SnS in P1 | DFT (r2SCAN) | calculated band gap 1.25 eV [measured: SnS (herzenbergite, Pnma): band gap = 1.1 eV (indirect)]
ScAlO₃ in R3c, rhombohedral | hybrid DFT (HSE06) | calculated band gap 6.65 eV
1111-type CaFeAsH | hybrid DFT (HSE06) | calculated least direct gap 1.19 eV
LiIn2SbSe2 in I-4m2 | r2SCAN+rVV10 | net magnetic moment 0.00 μB per atom